{"formula": "B4N3P", "sg": "Amm2", "case": "neutral B vacancy (next to 2 N), 64-atom cell", "xc": "r2SCAN", "remark": "doubtful: the result may have an error that comes from the set-up or the analysis", "average outward displacement of the defect's nearest neighbors [Å]": 0.159}
{"formula": "Sr2IrGe", "sg": "Amm2", "case": "neutral Ir vacancy, 32-atom cell", "xc": "PBEsol", "average outward displacement of the defect's nearest neighbors [Å]": 0.005, "maximum host-atom displacement [Å]": 0.141}
{"formula": "Bi5PtSr8", "sg": "#82", "case": "neutral missing Bi atom (site 2 of 2), supercell of 28 atoms", "xc": "r2SCAN", "average outward displacement of the defect's nearest neighbors [Å]": 0.125, "maximum host-atom displacement [Å]": 0.340}
{"formula": "Mo3S5Se", "sg": "#156", "case": "neutral antisite Mo on the S sublattice (site 3 of 5), supercell of 36 atoms", "xc": "r2SCAN+rVV10", "average outward displacement of the defect's nearest neighbors [Å]": -0.063, "maximum host-atom displacement [Å]": 0.088}
{"formula": "ZnCd2S2Se", "sg": "#156", "case": "neutral missing Cd atom (next to 1 S and 3 Se), supercell of 24 atoms", "xc": "r2SCAN", "average outward displacement of the defect's nearest neighbors [Å]": -0.229, "maximum host-atom displacement [Å]": 0.252}
{"formula": "Pd14VSc", "sg": "#123", "case": "neutral missing Pd atom (site 4 of 5), supercell of 32 atoms", "xc": "r2SCAN", "average outward displacement of the defect's nearest neighbors [Å]": -0.047, "maximum host-atom displacement [Å]": 0.103}
{"formula": "kosmochlor (CrNaSi2O6)", "case": "neutral antisite Na on the Cr sublattice, supercell of 40 atoms", "xc": "r2SCAN", "average outward displacement of the defect's nearest neighbors [Å]": 0.211, "maximum host-atom displacement [Å]": 0.311}
{"formula": "Zn8Hf", "sg": "#139", "case": "neutral missing Zn atom (next to 2 Hf and 10 Zn), supercell of 27 atoms", "xc": "r2SCAN", "average outward displacement of the defect's nearest neighbors [Å]": -0.043, "maximum host-atom displacement [Å]": 0.141}
{"formula": "PtLaSi2", "sg": "#63", "case": "neutral missing Si atom (3-fold site), supercell of 32 atoms", "xc": "r2SCAN", "average outward displacement of the defect's nearest neighbors [Å]": 0.131, "maximum host-atom displacement [Å]": 0.159}
{"formula": "Pd9Nb2Y", "sg": "#139", "case": "neutral missing Pd atom (site 4 of 4), supercell of 24 atoms", "xc": "r2SCAN", "average outward displacement of the defect's nearest neighbors [Å]": -0.038, "maximum host-atom displacement [Å]": 0.135}
{"formula": "CuNi2TeO6", "sg": "R3", "case": "neutral Ni-on-Te antisite, 40-atom cell", "xc": "r2SCAN", "remark": "doubtful", "average outward displacement of the defect's nearest neighbors [Å]": -0.008, "maximum host-atom displacement [Å]": 0.175}
{"formula": "Nb4NiGa", "sg": "P4/mcc", "case": "neutral Ga vacancy, 24-atom cell", "xc": "r2SCAN", "average outward displacement of the defect's nearest neighbors [Å]": -0.032, "maximum host-atom displacement [Å]": 0.083}
{"formula": "Ga6PSb5", "sg": "#6", "case": "neutral missing Ga atom (site 2 of 6), supercell of 24 atoms", "xc": "r2SCAN", "average outward displacement of the defect's nearest neighbors [Å]": -0.110, "maximum host-atom displacement [Å]": 0.354}
{"formula": "In7Ir2Ca", "sg": "#139", "case": "neutral missing Ir atom, supercell of 30 atoms", "xc": "r2SCAN", "average outward displacement of the defect's nearest neighbors [Å]": 0.004, "maximum host-atom displacement [Å]": 0.123}
{"formula": "PdHfGe", "sg": "#186", "case": "neutral missing Hf atom, supercell of 36 atoms", "xc": "r2SCAN", "average outward displacement of the defect's nearest neighbors [Å]": -0.037, "maximum host-atom displacement [Å]": 0.188}
{"formula": "Ta3Ti5C4", "sg": "#8", "case": "neutral missing Ta atom (site 1 of 3), supercell of 24 atoms", "xc": "r2SCAN", "average outward displacement of the defect's nearest neighbors [Å]": 0.029, "maximum host-atom displacement [Å]": 0.093}